Computed values

| compound | space group | system | functional | remark | effective mass of electrons [m₀] |
|---|---|---|---|---|---|
| BiCuSeTe | R3̄m | - | PBEsol | - | 0.07 |
| Ag₂AlInS₂Se₂ | P1 | - | r2SCAN | - | 0.16 |
| LiTaPtCd | F-43m | - | rSCAN | - | 1.62 |
| Ba3O2Se | P-3m1 | - | LDA | - | 0.47 |
| Al₅P₂Sb₃ | R3m | - | HSE06 | - | 0.18 |
| YSeF | P4/nmm | - | rev-vdW-DF2 | - | 0.39 |
| Cd2ZnSeSTe | C2 | - | PBEsol | - | 0.07 |
| MgTe₅Zn₄ | I4̄ | - | r2SCAN | - | 0.13 |
| CdS₃Zn₂ | P3m1 | +2.4% equibiaxial strain in (112̄0), other strain components zero | PBEsol | - | 0.14 |
| AuCa₂P | Fm3̄m | - | WC | - | 0.14 |
| P₂SSe₂ | R3̄m | - | r2SCAN+D3(BJ) | - | 0.13 |
| SrCO3 | Imm2 | - | r2SCAN+D3(BJ) | - | 0.60 |
| AuFRaSe | P4/nmm | - | HSE12s | - | 0.23 |
| Br₆CdNa₂Sn | R3 | - | AM05 | - | 0.63 |
| B₂NP | P4̄m2 | - | PBEsol+D4 | doubtful | 0.30 |
| CoFK₂O₂ | P3̄m1 | - | r2SCAN | doubtful | 3.22 |
| BaCaCdSe₃ | Cmcm | - | PBEsol | - | 0.21 |
| BiCsKScTe₄ | P2/m | - | HSE06 | doubtful | 0.28 |
| KCuC2 | P4/mmm | - | rev-vdW-DF2 | - | 0.54 |
| KNa₄Rb₃S₄ | I4mm | - | r2SCAN | - | 0.31 |
| In₂O₆W | P3̄1m | - | LAK | doubtful | 0.90 |
| BeCdSSe | P3m1 | - | r2SCAN | - | 0.19 |
| CaKSb | P6₃/mmc | - | r2SCAN | - | 0.44 |
| BiCa₂Na₂Sb | P4mm | - | HISS+SOC | - | 0.42 |
| Pb2AlNbO6 | P4/mmm | - | PBEsol | doubtful | 0.41 |
| NaAgN2O6 | R-3 | - | r2SCAN | - | 2.09 |
| AgCaO₄Sb | I4̄ | - | TM | - | 0.46 |
| O₄TaY | P4/nbm | - | EV93 | - | 3.13 |
| MgPb2SSe2 | P3m1 | - | TASK | - | 0.30 |
| Be2Cd2STe3 | P-4m2 | - | MS0 | - | 0.16 |
| CdMgTe₄Zn₂ | I4̄ | - | PBEsol | - | 0.10 |
| Ca₂Cl₆CsIn | R3 | - | PBEsol | - | 0.63 |